Simulation summary

r²SCAN gives Ag substituting for Ta in TaPd2 (Immm) (1 in 9) an a-axis length of 2.898 Å, a lattice constant b of 3.802 Å, a lattice constant c of 8.468 Å, an average distance from the dopant site to its 12 nearest neighbors of 2.813 Å and a change in average atomic volume of 0.104 %.
r²SCAN gives MgY2Sn9 (P4/mmm) an a-axis length of 4.628 Å and a lattice constant c of 14.43 Å.
r²SCAN predicts that the point defect Mo_Al in PdAl2 (Fm-3m) (1/32 substitution) has an a-axis length of 5.906 Å, an average distance from the dopant site to its 4 nearest neighbors of 2.575 Å and a change in average atomic volume of 0.192 %.
r²SCAN gives Mg8B31Ge (P1) an a-axis length of 7.106 Å, a lattice constant b of 7.116 Å and a lattice constant c of 8.672 Å.
r²SCAN predicts that Sc3PdGa5 (P-62m) has an a-axis length of 6.622 Å and a lattice constant c of 4.113 Å.
r²SCAN gives ordered In0.5Al0.5P0.25Sb0.75 (Pm) an a-axis length of 7.559 Å, a lattice constant b of 4.367 Å and a lattice constant c of 7.620 Å.
r²SCAN gives Y2Co4GaGe3 (P-4m2) an a-axis length of 3.984 Å and a lattice constant c of 9.751 Å.
r2SCAN+rVV10 predicts that the point defect Pt_Pb in rock salt PbSe (Fm-3m) (x_Pt = 12.5%) has an a-axis length of 6.094 Å, an average distance from the dopant site to its 6 nearest neighbors of 2.868 Å and a change in average atomic volume of -2.274 %.